Calculated properties

We ran r2SCAN on r2SCAN+rVV10 geometries on Nb in place of Ti at the head-to-tail 90° domain wall on (101) in tetragonal PbTiO3 (charge +1, defect at (0.5, 0.5, 0.5) of the non-polar parent's cell, one defect per 89 Å² of wall) (remark: not checked against measurements; the periodic cell distorts the wall's potential step; uncorrected for its images' field, which can attract the wall) and found that its defect–domain-wall binding energy (positive = attractive) is 0.072 eV and its magnitude of the defect energy difference between the two domains is 0.003 eV.
We ran PBEsol on r2SCAN+rVV10 geometries on Zn replacing Ga at the 180° (10-10) DW in wurtzite-phase GaN (inversion domain boundary of zigzag IDB* type, charge state -1, wall area per defect 99 Å²) (remark: not checked against measurements; uncorrected for its images' field, which can attract the wall) and found that its defect–domain-wall binding energy (positive = attractive) is 0.053 eV and its magnitude of the defect energy difference between the two domains is 0.000 eV.
We ran LDA on r2SCAN+rVV10 geometries on a proton bound to O at the 180° domain wall on (010) in polar orthorhombic (Pca21) Hf0.5Zr0.5O2 (with the tetragonal pattern reversed and the polar layers in register, which is locally Pbca, cations ordered in planes that alternate along c, charge +1, defect at (0.25, 0.75, 0.25) of the non-polar parent's cell, 3-fold O site, one defect per 53 Å² of wall) (remark: not checked against measurements; uncorrected for its images' field, which can attract the wall) and found that its defect–domain-wall binding energy (positive = attractive) is 0.016 eV and its magnitude of the defect energy difference between the two domains is 0.001 eV.
We ran r2SCAN+rVV10 on Li in place of Al at the 180° domain wall on (10-10) in wurtzite AlN (the zigzag inversion boundary IDB*, charge -2, one defect per 93 Å² of wall) (remark: not checked against measurements; uncorrected for its images' field, which can attract the wall) and found that its defect–domain-wall binding energy (positive = attractive) is 0.256 eV and its magnitude of the defect energy difference between the two domains is 0.000 eV.
When In in place of Li at the 180° domain wall on (11-20) in R3c LiNbO3 (the Y wall, charge +2, defect at (0.25, 0.25, 0.25) of the non-polar parent's rhombohedral cell, one defect per 82 Å² of wall) is calculated with r2SCAN+rVV10 (remark: not checked against measurements; uncorrected for its images' field, which can attract the wall), the defect–domain-wall binding energy (positive = attractive) is 0.009 eV and the magnitude of the defect energy difference between the two domains is 0.000 eV.
When N_O at the 180° domain wall on (010) in polar orthorhombic HfO2 (space group Pca2_1) (with the tetragonal pattern kept and the polar layers in register, at -1% biaxial strain across the polar axis, charge -1, defect at (0.25, 0.25, 0.25) of the non-polar parent's cell, 4-fold O site, one defect per 53 Å² of wall) is calculated with HSE06 on r2SCAN+rVV10 geometries (remark: not checked against measurements; uncorrected for its images' field, which can attract the wall), the defect–domain-wall binding energy (positive = attractive) is 0.005 eV and the magnitude of the defect energy difference between the two domains is 0.002 eV.
We ran r2SCAN+rVV10 on a proton bound to O at the head-to-tail 90° domain wall on (101) in tetragonal PbTiO3 (q = +1, defect at (x, y, z) = (0.5, 0.5, 0) in the nonpolar parent cell, 1 defect/89 Å² of DW) (remark: not checked against measurements; the periodic cell distorts the wall's potential step; uncorrected for its images' field, which can attract the wall) and found that its defect–domain-wall binding energy (positive = attractive) is 0.132 eV and its magnitude of the defect energy difference between the two domains is 0.029 eV.
When Ca on the Hf sublattice paired with a missing O atom at the 180° ferroelectric domain wall on (010) in polar orthorhombic (Pca2₁) Hf0.5Zr0.5O2 (with the tetragonal pattern reversed and the polar layers in register, which is locally Pbca, cations ordered in planes that alternate along c, charge 0, defect at (0, 0, 0) and (0.25, -0.25, 0.25) of the non-polar parent's cell, 3-fold O site, one defect per 53 Å² of wall) is calculated with HSE06 on r2SCAN+rVV10 geometries (remark: not checked against measurements), the defect–domain-wall binding energy (positive = attractive) is 0.085 eV and the magnitude of the defect energy difference between the two domains is 0.000 eV.
When F in place of O at the 180° domain wall on (010) in polar orthorhombic (Pca21) HfO2 (with the tetragonal pattern kept and the polar layers in register, charge +1, defect at (0.25, 0.25, 0.25) of the non-polar parent's cell, 4-fold O site, one defect per 53 Å² of wall) is calculated with r2SCAN on r2SCAN+rVV10 geometries (remark: not checked against measurements; uncorrected for its images' field, which can attract the wall), the defect–domain-wall binding energy (positive = attractive) is 0.507 eV and the magnitude of the defect energy difference between the two domains is 0.001 eV.
We ran HSE06 on r2SCAN+rVV10 geometries on Y on the Hf sublattice paired with a missing O atom at the 180° ferroelectric domain wall on (100) in polar orthorhombic (Pca2₁) HfO2 (for a complex in the +1 charge state at (0, 0, 0) and (0.25, -0.25, 0.25) of the nonpolar parent cell, one per 51 Å² of wall, 3-fold oxygen site, tetragonal distortion unreversed, polar layers in registry) (remark: not checked against measurements; the defect changes its form as the wall passes; a layer can be half reversed, so the wall's places are only nominal; the wall slides freely from some places; the fixed cell favours places midway through a step; the wall is held partway through a step, so it depends on the defects' spacing; uncorrected for its images' field, which can attract the wall) and found that its defect–domain-wall binding energy (positive = attractive) is 0.414 eV.
When Ga replacing Al at the 180° (11-20) DW in wurtzite-phase AlN (IDB in the armchair configuration, defect charge q = 0, DW area of 107 Å² per defect) is calculated with PBEsol on r2SCAN+rVV10 geometries (remark: not checked against measurements), the defect–domain-wall binding energy (positive = attractive) is 0.001 eV and the magnitude of the defect energy difference between the two domains is 0.000 eV.
When an O vacancy at the 180° domain wall on (100) in polar orthorhombic (Pca2₁) Hf0.5Zr0.5O2 (with the tetragonal pattern reversed and the polar layers in register, cations ordered in planes that alternate along c, charge 0, defect at (0.25, 0.75, 0.25) of the non-polar parent's cell, 3-fold O site, one defect per 51 Å² of wall) is calculated with r2SCAN+rVV10 (remark: not checked against measurements; the two domains differ here, though by symmetry they shouldn't; the wall doesn't stay at some places; the wall slides freely from some places), the defect–domain-wall binding energy (positive = attractive) is 0.257 eV.
When N_O at the 180° domain wall on (100) in polar orthorhombic ZrO2 (space group Pca2_1) (with the tetragonal pattern reversed and the polar layers in register, charge -1, defect at (0.25, 0.75, 0.25) of the non-polar parent's cell, 3-fold O site, one defect per 51 Å² of wall) is calculated with r2SCAN+rVV10 (remark: not checked against measurements; the wall slides freely from some places; uncorrected for its images' field, which can attract the wall), the defect–domain-wall binding energy (positive = attractive) is 0.042 eV.
We ran r2SCAN on r2SCAN+rVV10 geometries on La in place of Zr paired with a vacancy of O at the 180° domain wall on (100) in polar orthorhombic (Pca21) ZrO2 (with the tetragonal pattern reversed and the polar layers in register, charge +1, defect at (0, 0, 0) and (0.25, -0.25, 0.25) of the non-polar parent's cell, 3-fold O site, one defect per 51 Å² of wall) (remark: not checked against measurements; the wall slides freely from some places; uncorrected for its images' field, which can attract the wall) and found that its defect–domain-wall binding energy (positive = attractive) is 1.432 eV.
We ran r2SCAN+rVV10 on Cr replacing Al at the 180° (21-30) DW in wurtzite-phase AlN (IDB*, kink density 1 per 2.5 cells, wall displacement via kink migration, charge 0, wall coverage one defect per 82 Å²) (remark: not checked against measurements) and found that its defect–domain-wall binding energy (positive = attractive) is 0.227 eV and its magnitude of the defect energy difference between the two domains is 0.000 eV.
When As replacing N at the 180° (21-30) DW in wurtzite-phase AlN (IDB*, kink density 1 per 2.5 cells, wall displacement via kink migration, charge 0, wall coverage one defect per 82 Å²) is calculated with LDA on r2SCAN+rVV10 geometries (remark: not checked against measurements; a deeper place may be missing), the defect–domain-wall binding energy (positive = attractive) is 0.061 eV.
We ran LDA on r2SCAN+rVV10 geometries on La_Hf at the 180° domain wall on (010) in polar orthorhombic HfO2 (space group Pca2_1) (Pbca-like wall, tetragonal mode reversed, polar layers in registry, charge state -1, defect at (0, 0, 0) in the nonpolar parent cell, one defect per 53 Å² of wall) (remark: not checked against measurements; uncorrected for its images' field, which can attract the wall) and found that its defect–domain-wall binding energy (positive = attractive) is 0.072 eV and its magnitude of the defect energy difference between the two domains is 0.000 eV.
We ran r2SCAN+rVV10 on Ta on the Ti site at the 180° ferroelectric domain wall on the (100) plane in tetragonal BaTiO3 (biaxially clamped to SrTiO3 along a and b, defect charge state +1, located at (0.5, 0.5, 0.5) of the paraelectric parent cell, periodic wall area 65 Å² per defect) (remark: not checked against measurements; uncorrected for its images' field, which can attract the wall) and found that its defect–domain-wall binding energy (positive = attractive) is 0.006 eV and its magnitude of the defect energy difference between the two domains is 0.000 eV.
We ran r2SCAN+rVV10 on Y replacing Ga at the 180° (10-10) DW in wurtzite-phase GaN (inversion domain boundary of zigzag IDB* type, charge state 0, wall area per defect 99 Å²) (remark: not checked against measurements) and found that its defect–domain-wall binding energy (positive = attractive) is 0.155 eV and its magnitude of the defect energy difference between the two domains is 0.000 eV.
When Sn replacing Al at the 180° (11-20) DW in wurtzite-phase AlN (IDB in the armchair configuration, defect charge q = +1, DW area of 107 Å² per defect) is calculated with HSE06 on r2SCAN+rVV10 geometries (remark: not checked against measurements; uncorrected for its images' field, which can attract the wall), the defect–domain-wall binding energy (positive = attractive) is -0.001 eV and the magnitude of the defect energy difference between the two domains is 0.000 eV.
We ran r2SCAN+rVV10 on Sc_Hf at the 180° domain wall on (100) in polar orthorhombic HfO2 (space group Pca2_1) (tetragonal order parameter of equal sign on both sides, polar layers in registry, charge q = -1, defect at (0, 0, 0) referred to the nonpolar parent cell, 51 Å² of wall per defect) (remark: not checked against measurements; the fixed cell favours places midway through a step; uncorrected for its images' field, which can attract the wall) and found that its defect–domain-wall binding energy (positive = attractive) is 0.016 eV.
When a vacancy of Pb at the 180° domain wall on (110) in tetragonal PbTiO3 (with a and b clamped to SrTiO3, charge -2, defect at (0, 0, 0) of the non-polar parent's cell, one defect per 91 Å² of wall) is calculated with LDA on r2SCAN+rVV10 geometries (remark: not checked against measurements; uncorrected for its images' field, which can attract the wall), the defect–domain-wall binding energy (positive = attractive) is 0.111 eV and the magnitude of the defect energy difference between the two domains is 0.000 eV.
We ran r2SCAN+rVV10 on La in place of Hf paired with a vacancy of O at the 180° domain wall on (100) in polar orthorhombic (Pca21) Hf0.5Zr0.5O2 (with the tetragonal pattern reversed and the polar layers in register, cations ordered in planes that alternate along c, charge +1, defect at (0, 0, 0) and (-0.25, -0.25, 0.25) of the non-polar parent's cell, 3-fold O site, one defect per 51 Å² of wall) (remark: not checked against measurements; a lower state, in which the wall leaves or distant rows reverse, isn't counted; the wall slides freely from some places; the wall is held partway through a step, so it depends on the defects' spacing; uncorrected for its images' field, which can attract the wall) and found that its defect–domain-wall binding energy (positive = attractive) is 1.035 eV.
When Y replacing Al at the 180° (10-10) DW in wurtzite-phase AlN (inversion domain boundary of zigzag IDB* type, charge state 0, wall area per defect 185 Å²) is calculated with LDA on r2SCAN+rVV10 geometries (remark: not checked against measurements), the defect–domain-wall binding energy (positive = attractive) is 0.105 eV and the magnitude of the defect energy difference between the two domains is 0.000 eV.
We ran r2SCAN on r2SCAN+rVV10 geometries on potassium substituted for lead at the head-to-tail 90° (101) domain boundary in tetragonal PbTiO3 (q = -1, defect at (x, y, z) = (0, 0, 0) in the nonpolar parent cell, 1 defect/89 Å² of DW) (remark: not checked against measurements; the periodic cell distorts the wall's potential step; uncorrected for its images' field, which can attract the wall) and found that its defect–domain-wall binding energy (positive = attractive) is 0.084 eV and its magnitude of the defect energy difference between the two domains is 0.001 eV.
When an O vacancy at the 180° domain wall on (010) in polar orthorhombic (Pca2₁) HfO2 (defect with charge +1 at (0.25, 0.25, 0.25) of the nonpolar parent unit cell, 4-coordinate oxygen site, one per 53 Å² of a Pbca-like wall that reverses the tetragonal pattern and keeps the polar layers in register) is calculated with r2SCAN on r2SCAN+rVV10 geometries (remark: not checked against measurements; uncorrected for its images' field, which can attract the wall), the defect–domain-wall binding energy (positive = attractive) is -0.003 eV and the magnitude of the defect energy difference between the two domains is 0.001 eV.
We ran HSE06 on r2SCAN+rVV10 geometries on Mn in place of Ti paired with a vacancy of O at the 180° domain wall on (100) in tetragonal PbTiO3 (with a and b clamped to SrTiO3, charge 0, defect at (0.5, 0.5, 0.5) and (0.5, 0, 0.5) of the non-polar parent's cell, one defect per 65 Å² of wall) (remark: not checked against measurements) and found that its defect–domain-wall binding energy (positive = attractive) is 0.529 eV and its magnitude of the defect energy difference between the two domains is 0.001 eV.
We ran PBEsol on r2SCAN+rVV10 geometries on Ca replacing Ga at the 180° (21-30) DW in wurtzite-phase GaN (IDB*, kink density 1 per 2.5 cells, wall displacement via kink migration, charge -1, wall coverage one defect per 87 Å²) (remark: not checked against measurements; uncorrected for its images' field, which can attract the wall) and found that its defect–domain-wall binding energy (positive = attractive) is 0.190 eV and its magnitude of the defect energy difference between the two domains is 0.000 eV.
We ran r2SCAN on r2SCAN+rVV10 geometries on the Al_Hf–V_O complex at the head-to-tail 90° (011) domain wall in orthorhombic Pca21 Hf0.5Zr0.5O2 (a twin that exchanges b and c, by the operation (a,c,b), cations ordered in planes that alternate along a, charge +1, defect at (0, 0, 0) and (0.25, -0.25, -0.25) of the non-polar parent's cell, 3-fold O site, one defect per 75 Å² of wall) (remark: not checked against measurements; the periodic cell distorts the wall's potential step; the wall slides freely from some places; uncorrected for its images' field, which can attract the wall) and found that its defect–domain-wall binding energy (positive = attractive) is 0.775 eV.
We ran LDA on r2SCAN+rVV10 geometries on the Fe_Ti–V_O defect complex at the 180° (100) domain wall in tetragonal BaTiO3 (with a and b clamped to SrTiO3, charge +1, defect at (0.5, 0.5, 0.5) and (0.5, 0.5, 0) of the non-polar parent's cell, one defect per 65 Å² of wall) (remark: not checked against measurements; the defect partly reverses its neighbours; uncorrected for its images' field, which can attract the wall) and found that its defect–domain-wall binding energy (positive = attractive) is 0.030 eV and its magnitude of the defect energy difference between the two domains is 0.026 eV.
When Si in place of Hf at the 180° domain wall on (010) in polar orthorhombic (Pca21) HfO2 (with the tetragonal pattern reversed and the polar layers in register, which is locally Pbca, at +1% biaxial strain across the polar axis, charge 0, defect at (0, 0, 0) of the non-polar parent's cell, one defect per 53 Å² of wall) is calculated with LDA on r2SCAN+rVV10 geometries (remark: not checked against measurements), the defect–domain-wall binding energy (positive = attractive) is -0.002 eV and the magnitude of the defect energy difference between the two domains is 0.000 eV.
We ran HSE06 on r2SCAN+rVV10 geometries on Er replacing Al at the 180° (10-10) DW in wurtzite-phase AlN (inversion domain boundary of zigzag IDB* type, charge state 0, wall area per defect 93 Å²) (remark: not checked against measurements) and found that its defect–domain-wall binding energy (positive = attractive) is 0.045 eV and its magnitude of the defect energy difference between the two domains is 0.000 eV.